DFT results

Crystal, Symmetry, System, Method, Remark, Heat of formation [eV atom⁻¹]
ErPSe4, I41/amd, -, PBEsol, -, -0.67
intermetallic RhCuAl4, "C2/m, #12", -, MS2, doubtful: it includes the strain energy of another functional's geometry, -0.41
Y4Co4Ga, C2/m, -, MS-PBEl, -, -0.24
Nb3Pt2, P63/mmc, -, HSE06, -, -0.06
Mg2N (magnesium nitride), "R-3m, #166", -, r2SCAN+D3(BJ), -, -0.65
La2FeCoO6, R-3, -, SOGGA, -, -2.41
ordered HfS1.5Se0.5, "Cm, #8", -, MACE-MPA-0+D3(BJ) (machine-learned potential), doubtful: it relaxed to a cell whose proportions differ from the given one's by over 8%, -1.24
intermetallic Ti4Al3, "P6/mmm, #191", -, HSE06, -, -0.38
ordered PbCd0.5Zn0.5Se2, "Pmmm, #47", -, r2SCAN, -, -0.52
Al4In2P3Sb3, "P3m1, #156", -, TM, -, -0.14
CrTe5, Cmcm, -, r2SCAN+rVV10, -, -0.02
RuWO5 (ruthenium tungsten oxide), "Amm2, #38", -, PBEsol, -, -1.65
intermetallic TiTa2W6, "P-31m, #162", -, PBEsol, -, -0.08
CaSnS2 (calcium tin sulfide), "P4/nmm, #129", initial symmetry P21/m, RPA@r2SCAN, doubtful: it includes the strain energy of another functional's geometry, -1.48
intermetallic Ta2W3Pb, "Cmmm, #65", -, PET-OMAD-S (machine-learned potential), -, 0.44
Rb3FeO4 (rubidium iron oxide), "I4/mmm, #139", -, PBEsol, -, -1.25